Calculated properties

compound & symmetry & case & theory & (S²σ/τ)_max at T = 300 K [×10¹⁰ W/(m K² s)] & (S²σ/τ)_max at T = 600 K [×10¹⁰ W/(m K² s)] & (S²σ/τ)_max at T = 900 K [×10¹⁰ W/(m K² s)] \\
\hline
Y2TiSnO7 & Imma & holes & r2SCAN+SOC & 24 & 42 & 48 \\
CdSnGeAsP & P1, #1 & CB electrons & HSE06+SOC & 7.4 & 25 & 47 \\